Calculated properties

Ge30Te36Se34 glass (at.%) was studied in r2SCAN+rVV10 (remark: a learned potential made the glass; this method failed its lab check; its conductivities tend to be low), where its Allen-Feldman thermal conductivity (100 K) equals 0.121 W/(m K), its Allen-Feldman thermal conductivity (150 K) equals 0.126 W/(m K), its Allen-Feldman thermal conductivity (200 K) equals 0.129 W/(m K), its Allen-Feldman thermal conductivity (250 K) equals 0.130 W/(m K), its Allen-Feldman thermal conductivity (400 K) equals 0.131 W/(m K) and its Allen-Feldman thermal conductivity (500 K) equals 0.132 W/(m K). Within r2SCAN+rVV10, (SnO2)0.658(Ga2O3)0.268(In2O3)0.074 glass (remark: a learned potential made the glass; this method failed its lab check; its conductivities tend to be low) is found to have a Allen-Feldman thermal conductivity (600 K) of 0.955 W/(m K). amorphous Si38H35N27 at 2.098 g/cm³ was studied in r2SCAN+rVV10 (remark: a learned potential made the glass; this method failed its lab check; its conductivities tend to be low), where its Allen-Feldman thermal conductivity (100 K) equals 0.305 W/(m K), its Allen-Feldman thermal conductivity (150 K) equals 0.431 W/(m K), its Allen-Feldman thermal conductivity (200 K) equals 0.522 W/(m K), its Allen-Feldman thermal conductivity (250 K) equals 0.591 W/(m K), its Allen-Feldman thermal conductivity (400 K) equals 0.718 W/(m K) and its Allen-Feldman thermal conductivity (500 K) equals 0.763 W/(m K). (La2O3)0.51(Nb2O5)0.49 glass was studied in r2SCAN+rVV10 (remark: a learned potential made the glass; this method failed its lab check; its conductivities tend to be low), where its Allen-Feldman thermal conductivity (600 K) equals 0.822 W/(m K). (Al2O3)0.724(HfO2)0.276 glass was studied in r2SCAN+rVV10 (remark: a learned potential made the glass; this method failed its lab check; its conductivities tend to be low), where its Allen-Feldman thermal conductivity (100 K) equals 0.441 W/(m K), its Allen-Feldman thermal conductivity (150 K) equals 0.705 W/(m K), its Allen-Feldman thermal conductivity (200 K) equals 0.916 W/(m K), its Allen-Feldman thermal conductivity (250 K) equals 1.07 W/(m K), its Allen-Feldman thermal conductivity (400 K) equals 1.35 W/(m K) and its Allen-Feldman thermal conductivity (500 K) equals 1.43 W/(m K). Within r2SCAN+rVV10, amorphous Ta54Lu35Al11 oxide (remark: a learned potential made the glass; this method failed its lab check; its conductivities tend to be low) is found to have a Allen-Feldman thermal conductivity (600 K) of 0.841 W/(m K). amorphous Ta92Zr8 oxide was studied in r2SCAN+rVV10 (remark: a learned potential made the glass; this method failed its lab check; its conductivities tend to be low), where its Allen-Feldman thermal conductivity (100 K) equals 0.363 W/(m K), its Allen-Feldman thermal conductivity (150 K) equals 0.489 W/(m K), its Allen-Feldman thermal conductivity (200 K) equals 0.579 W/(m K), its Allen-Feldman thermal conductivity (250 K) equals 0.645 W/(m K), its Allen-Feldman thermal conductivity (400 K) equals 0.759 W/(m K) and its Allen-Feldman thermal conductivity (500 K) equals 0.797 W/(m K). Within r2SCAN+rVV10, (TiO2)0.258(Ta2O5)0.124(TeO2)0.618 glass (remark: a learned potential made the glass; this method failed its lab check; its conductivities tend to be low) is found to have a Allen-Feldman thermal conductivity (600 K) of 0.705 W/(m K). Within r2SCAN+rVV10, ZrO2–HfO2 glass (57 mol% ZrO2, 43 mol% HfO2) (remark: a learned potential made the glass; this method failed its lab check; its conductivities tend to be low) is found to have a Allen-Feldman thermal conductivity (600 K) of 1.10 W/(m K). Within r2SCAN+rVV10, N53.5Si41.5H5 glass (2.8 g/cc) (remark: a learned potential made the glass; this method failed its lab check; its conductivities tend to be low) is found to have a Allen-Feldman thermal conductivity (100 K) of 0.497 W/(m K), a Allen-Feldman thermal conductivity (150 K) of 0.811 W/(m K), a Allen-Feldman thermal conductivity (200 K) of 1.05 W/(m K), a Allen-Feldman thermal conductivity (250 K) of 1.24 W/(m K), a Allen-Feldman thermal conductivity (400 K) of 1.55 W/(m K) and a Allen-Feldman thermal conductivity (500 K) of 1.66 W/(m K). (TiO2)0.73(HfO2)0.27 glass was studied in r2SCAN+rVV10 (remark: a learned potential made the glass; this method failed its lab check; its conductivities tend to be low), where its Allen-Feldman thermal conductivity (600 K) equals 1.22 W/(m K). (ZnO)0.724(In2O3)0.149(SnO2)0.126 glass was studied in r2SCAN+rVV10 (remark: a learned potential made the glass; this method failed its lab check; its conductivities tend to be low), where its Allen-Feldman thermal conductivity (100 K) equals 0.473 W/(m K), its Allen-Feldman thermal conductivity (150 K) equals 0.611 W/(m K), its Allen-Feldman thermal conductivity (200 K) equals 0.704 W/(m K), its Allen-Feldman thermal conductivity (250 K) equals 0.767 W/(m K), its Allen-Feldman thermal conductivity (400 K) equals 0.859 W/(m K) and its Allen-Feldman thermal conductivity (500 K) equals 0.886 W/(m K). Within r2SCAN+rVV10, (ZrO2)0.67(GeO2)0.05(TeO2)0.28 glass (remark: a learned potential made the glass; this method failed its lab check; its conductivities tend to be low) is found to have a Allen-Feldman thermal conductivity (600 K) of 0.930 W/(m K). (B2O3)0.258(SiO2)0.503(TiO2)0.239 glass was studied in r2SCAN+rVV10 (remark: a learned potential made the glass; this method failed its lab check; its conductivities tend to be low), where its Allen-Feldman thermal conductivity (100 K) equals 0.379 W/(m K), its Allen-Feldman thermal conductivity (150 K) equals 0.501 W/(m K), its Allen-Feldman thermal conductivity (200 K) equals 0.586 W/(m K), its Allen-Feldman thermal conductivity (250 K) equals 0.650 W/(m K), its Allen-Feldman thermal conductivity (400 K) equals 0.773 W/(m K) and its Allen-Feldman thermal conductivity (500 K) equals 0.822 W/(m K). amorphous Ge26Te74 was studied in r2SCAN+rVV10 (remark: a learned potential made the glass; this method failed its lab check; its conductivities tend to be low), where its Allen-Feldman thermal conductivity (100 K) equals 0.122 W/(m K), its Allen-Feldman thermal conductivity (150 K) equals 0.126 W/(m K), its Allen-Feldman thermal conductivity (200 K) equals 0.127 W/(m K), its Allen-Feldman thermal conductivity (250 K) equals 0.128 W/(m K), its Allen-Feldman thermal conductivity (400 K) equals 0.129 W/(m K) and its Allen-Feldman thermal conductivity (500 K) equals 0.129 W/(m K). Within r2SCAN+rVV10, Hf0.4La0.36Zr0.24O1.213N0.404 glass (remark: a learned potential made the glass; this method failed its lab check; its conductivities tend to be low) is found to have a Allen-Feldman thermal conductivity (600 K) of 0.851 W/(m K).